Pd2PtAl3 [P4/mmm]; r2SCAN meta-GGA; 4d orbital population per Pd atom (occupied states): 9.4; occupied Pd 4d band center relative to the Fermi level: -4.13 eV; 5d orbital population per Pt atom (occupied states): 9.1; occupied Pt 5d band center relative to the Fermi level: -4.40 eV; 3p orbital population per Al atom (occupied states): 2.2; occupied Al 3p band center relative to the Fermi level: -4.65 eV
Y4Ni2Zn5 [P2/m]; r2SCAN meta-GGA; 4d orbital population per Y atom (occupied states): 2.5; occupied Y 4d band center relative to the Fermi level: -1.96 eV; 3d orbital population per Ni atom (occupied states): 8.9; occupied Ni 3d band center relative to the Fermi level: -1.94 eV; 3d orbital population per Zn atom (occupied states): 10; occupied Zn 3d band center relative to the Fermi level: -7.28 eV
Hf2Nb4C3P3 [C2/c]; r2SCAN meta-GGA; 5d orbital population per Hf atom (occupied states): 3.0; 4d orbital population per Nb atom (occupied states): 4.1; occupied Nb 4d band center relative to the Fermi level: -3.68 eV; 2p orbital population per C atom (occupied states): 3.2; occupied C 2p band center relative to the Fermi level: -4.31 eV; 3p orbital population per P atom (occupied states): 3.7
Zr4GeC2Sb [P-6m2]; r2SCAN meta-GGA; 4d orbital population per Zr atom (occupied states): 3.0; 4s orbital population per Ge atom (occupied states): 1.5; occupied Ge 4s band center relative to the Fermi level: -8.57 eV; 4p orbital population per Ge atom (occupied states): 2.8; occupied Ge 4p band center relative to the Fermi level: -2.58 eV; 2p orbital population per C atom (occupied states): 3.3
Cr2C [P-3m1]; r2SCAN meta-GGA; 3d orbital population per Cr atom (occupied states): 5.0; occupied Cr 3d band center relative to the Fermi level: -2.51 eV; 2p orbital population per C atom (occupied states): 3.2; occupied C 2p band center relative to the Fermi level: -5.02 eV
AgPdIrO4 [Imma]; r2SCAN meta-GGA; 4d orbital population per Ag atom (occupied states): 9.8; occupied Ag 4d band center relative to the Fermi level: -2.52 eV; 4d orbital population per Pd atom (occupied states): 8.5; occupied Pd 4d band center relative to the Fermi level: -2.47 eV; 5d orbital population per Ir atom (occupied states): 6.5; occupied Ir 5d band center relative to the Fermi level: -3.92 eV
LaNiZn [Pnma]; r2SCAN meta-GGA; 5d orbital population per La atom (occupied states): 2.7; occupied La 5d band center relative to the Fermi level: -2.14 eV; 4f orbital population per La atom (occupied states): 0.2; occupied La 4f band center relative to the Fermi level: -1.39 eV; 3d orbital population per Ni atom (occupied states): 8.9; occupied Ni 3d band center relative to the Fermi level: -1.74 eV
TaNbIr2Ge2 [Pm]; r2SCAN meta-GGA; 5d orbital population per Ta atom (occupied states): 3.8; mean energy of the filled tantalum 5d states measured from the valence band edge: -2.41 eV; 4d orbital population per Nb atom (occupied states): 4.1; mean energy of the filled niobium 4d states measured from the valence band edge: -2.31 eV; 5d orbital population per Ir atom (occupied states): 7.9; mean energy of the filled iridium 5d states measured from the valence band edge: -3.26 eV
Cd3Te2Se [Cc]; r2SCAN+rVV10; 4p orbital population per Se atom (occupied states): 5.2; mean energy of the filled selenium 4p states measured from the valence band edge: -2.35 eV
C16H28N2NiO10S4 [P-1]; r2SCAN+rVV10; 2p orbital population per N atom (occupied states): 3.3; mean energy of the filled nitrogen 2p states measured from the valence band edge: -7.94 eV; 1s orbital population per H atom (occupied states): 0.6; mean energy of the filled hydrogen 1s states measured from the valence band edge: -6.44 eV; 3d orbital population per Ni atom (occupied states): 8.7; mean energy of the filled nickel 3d states measured from the valence band edge: -1.06 eV
C17H11N3O3 [P2_1]; r2SCAN+rVV10; 2p orbital population per N atom (occupied states): 3.3; mean energy of the filled nitrogen 2p states measured from the valence band edge: -4.23 eV
CsCaCuF6 [Imma]; r2SCAN meta-GGA; 5p orbital population per Cs atom (occupied states): 6.0; mean energy of the filled cesium 5p states measured from the valence band edge: -4.55 eV; 3d orbital population per Cu atom (occupied states): 8.7; mean energy of the filled copper 3d states measured from the valence band edge: -3.27 eV; 2p orbital population per F atom (occupied states): 5.7; mean energy of the filled fluorine 2p states measured from the valence band edge: -1.76 eV
Ca3Ni3Cu [Cmcm]; r2SCAN meta-GGA; 3d orbital population per Ni atom (occupied states): 9.1; occupied Ni 3d band center relative to the Fermi level: -1.50 eV; 3d orbital population per Cu atom (occupied states): 9.8; occupied Cu 3d band center relative to the Fermi level: -2.92 eV
YCoSn2 [Cmcm]; r2SCAN meta-GGA; 4d orbital population per Y atom (occupied states): 2.2; occupied Y 4d band center relative to the Fermi level: -2.63 eV; 3d orbital population per Co atom (occupied states): 8.0; occupied Co 3d band center relative to the Fermi level: -1.72 eV; 5s orbital population per Sn atom (occupied states): 1.4; occupied Sn 5s band center relative to the Fermi level: -7.96 eV
Ca3Zn2Sn4 [C2/m]; r2SCAN meta-GGA; 3d orbital population per Zn atom (occupied states): 10; occupied Zn 3d band center relative to the Fermi level: -7.91 eV; 5s orbital population per Sn atom (occupied states): 1.6; occupied Sn 5s band center relative to the Fermi level: -7.58 eV; 5p orbital population per Sn atom (occupied states): 3.6; occupied Sn 5p band center relative to the Fermi level: -2.55 eV
Pb2MgPuO6 [P2_1/c]; r2SCAN+U; 5f orbital population per Pu atom (occupied states): 4.7; mean energy of the filled plutonium 5f states measured from the valence band edge: -2.28 eV; 2p orbital population per O atom (occupied states): 4.8; mean energy of the filled oxygen 2p states measured from the valence band edge: -2.74 eV
CsK5O [C2/c]; r2SCAN meta-GGA; 5p orbital population per Cs atom (occupied states): 5.9; occupied Cs 5p band center relative to the Fermi level: -10.28 eV; 3p orbital population per K atom (occupied states): 5.9; occupied K 3p band center relative to the Fermi level: -16.00 eV; 2p orbital population per O atom (occupied states): 5.4; occupied O 2p band center relative to the Fermi level: -1.92 eV
MgCoAs2O7 [P2_1/c]; r2SCAN+U; 2p orbital population per O atom (occupied states): 5.1; mean energy of the filled oxygen 2p states measured from the valence band edge: -3.28 eV
GdRu2Si2 [I4/mmm]; r2SCAN meta-GGA; 5d orbital population per Gd atom (occupied states): 2.0; occupied Gd 5d band center relative to the Fermi level: -2.81 eV; 4f orbital population per Gd atom (occupied states): 7.1; occupied Gd 4f band center relative to the Fermi level: -5.13 eV; 4d orbital population per Ru atom (occupied states): 7.5; occupied Ru 4d band center relative to the Fermi level: -2.47 eV
K3AgU2S6 [C2/m]; r2SCAN+rVV10; 3p orbital population per K atom (occupied states): 6.0; occupied K 3p band center relative to the Fermi level: -14.48 eV; 4d orbital population per Ag atom (occupied states): 9.9; occupied Ag 4d band center relative to the Fermi level: -3.78 eV; 6d orbital population per U atom (occupied states): 2.4; 5f orbital population per U atom (occupied states): 2.9
Li2ScInCl6 [R-3]; r2SCAN+rVV10; 3d orbital population per Sc atom (occupied states): 1.5; 5s orbital population per In atom (occupied states): 1.9; mean energy of the filled indium 5s states measured from the valence band edge: -1.76 eV; 5p orbital population per In atom (occupied states): 0.6; 3p orbital population per Cl atom (occupied states): 5.6; mean energy of the filled chlorine 3p states measured from the valence band edge: -2.61 eV
CoNi6Sn [P-6m2]; r2SCAN meta-GGA; 3d orbital population per Co atom (occupied states): 7.6; occupied Co 3d band center relative to the Fermi level: -2.98 eV; 3d orbital population per Ni atom (occupied states): 8.9; occupied Ni 3d band center relative to the Fermi level: -2.14 eV; 5s orbital population per Sn atom (occupied states): 1.4; occupied Sn 5s band center relative to the Fermi level: -9.07 eV
Ag3Cr(PO4)2 [C2/m]; r2SCAN+U; 2p orbital population per O atom (occupied states): 5.1; mean energy of the filled oxygen 2p states measured from the valence band edge: -3.88 eV
Fr2AgAuCl6 [I4/mmm]; r2SCAN+rVV10; 4d orbital population per Ag atom (occupied states): 9.7; mean energy of the filled silver 4d states measured from the valence band edge: -2.90 eV; 5d orbital population per Au atom (occupied states): 9.1; mean energy of the filled gold 5d states measured from the valence band edge: -4.12 eV; 3p orbital population per Cl atom (occupied states): 5.5; mean energy of the filled chlorine 3p states measured from the valence band edge: -2.54 eV